zincblende GaAs, B-for-Ga substitution paired with interstitial H (B_Ga–H_i), charge 0, C3v symmetry, local vibrational mode: the highest of 4, mainly a stretch of B-H; DFT-r2SCAN; isotope shift of the harmonic wavenumber (D in place of the defect's H) -540.4 cm-1; harmonic H/D wavenumber ratio (D in place of the defect's H) 1.362; isotope shift of the harmonic wavenumber (¹⁰B in place of ¹¹B at the defect's B) 7.5 cm-1
CoCl2(10-14) surface, top Co atom (originally bonded to 5 Cl) carrying 1 hfac (the surface has 1 Cl fewer), 1.49 nm² cell; r2SCAN+rVV10; Bader charge of the Co atom 1.31 e; total Bader charge of the ligands -0.75 e; outward displacement of the Co atom 0.39 Å; length of the Co atom's shortest bond to the surface 2.41 Å; number of the Co atom's remaining bonds to the surface 4